First-principles data

HSE06 on r2SCAN geometries predicts that an O atom (bonded to 2 In and 2 Zn at 1.90 to 2.35 Å) in amorphous InGaZnO4 (pristine, quenched model 8) (remark: such values missed their lab check; a learned potential made the glass) has a nuclear quadrupole coupling constant C_Q of ¹⁷O of 3.08 MHz.